* Ba$_2$CrO$_4$ in P2$_1$/m, No. 11: PBE ΔE$_f$ -2.47 eV/atom
* VCl$_2$·2H$_2$O in C2/m, No. 12: HSE06+D3 ΔE$_f$ -1.36 eV/atom
* NaPt$_2$RhO$_6$ in R3, No. 146: r2SCAN ΔE$_f$ -0.92 eV/atom
* K$_4$Mn$_2$SiAs$_4$ in I$\bar{4}$2m, No. 121: r2SCAN+rVV10 ΔE$_f$ -0.55 eV/atom